First-principles data

Pca2_1 HfO2 (100) slab in vacuum (6 cation layers), polar axis along c, 2 H2O adsorbed on each surface per 25 Å² cell by r2SCAN+rVV10 (remark: the same calculation in HSE06 missed its lab check; sensitive to the arrangement of H; the k-mesh can miss a band edge) => ionisation energy I from bulk Ev (mean of top and bottom faces) 6.24 eV